First-principles data

Al2B3N5 (I-4m2) by PBEsol -> Debye characteristic temperature from elastic data 1301 K